The (101) surface of tetragonal ZrGeSb in P4/nmm (slab thickness = 10.4 Å) was studied in DFT-LDA, where its mean density of states in a window of roughly ±0.2 eV centred on EF equals 0.347 states/eV per atom.